DFT results

RPBE ΔSCF on r2SCAN+rVV10 geometries predicts that a surface Cu atom (bonded to 9 Cu, and to C of the adsorbate; 0.1 Å above the adsorbate-free surface's top heavy atom; one of 3 alike) beside the adsorbed product of the step Me* → CH2* + H* (earlier: Me is adsorbed alone) on clean Cu(111) surface (1.14 nm⁻² coverage) (remark: the product may have lower forms) has a Cu 2p3/2 binding energy (referenced to the Fermi level, calibrated to one measured line) of 932.73 eV and a ΔEB(Cu 2p3/2) relative to the substrate line of -0.08 eV.

r2SCAN ΔSCF on r2SCAN+rVV10 geometries predicts that a surface Cu atom (bonded to H and O, and to Si of the adsorbate; 0.7 Å below the adsorbate-free surface's top heavy atom) beside reacted trisilylamine (split into H8NSi3 (on Cu and O) and H (on Cu)) on clean Cu2O(111) surface (0.81 nm⁻² coverage) (remark: its lab check passed, but had no case like this; another termination may be more stable; the surface is metastable, as it has a lower form; its calibration, in a metal, may not carry over; other products may be lower; less sure for a transition metal in a compound) has an EB(Cu 2p3/2) (adsorbate-free surface E_vac = 0, calibrated to one experimental line) of 938.02 eV.